Simulation summary

Within r2SCAN+U, KMnGa2(PO4)3·2H2O (C2/c, #15) is found to have a hole effective mass mh* at 7° from [100] of 24 m₀ and a hole effective mass along the b axis of 49 m₀.

HfNbRu2 (P4/mmm, #123) was studied in r2SCAN, where its bare plasma frequency ωpl equals 4.37 eV, its vF,rms equals 3.86 ×10⁵ m/s, its ρ0 × λ equals 11.3 ×10⁻¹⁶ Ω m², its lowest plasma frequency ωp equals 4.06 eV, its Drude plasma energy (maximum over directions) equals 4.52 eV and its ρ0λ along the best axis equals 11.0 ×10⁻¹⁶ Ω m².

LuFe6Ga6 (Immm) was studied in r2SCAN, where its atomic volume equals 14.0 Å^3/atom.

Within r2SCAN, Sr6PdZn (P-31c, #163) is found to have an average QTAIM atomic volume of Sr of 37.9 Å³, an average QTAIM atomic volume of Pd of 63.4 Å³ and an average QTAIM atomic volume of Zn of 74.1 Å³.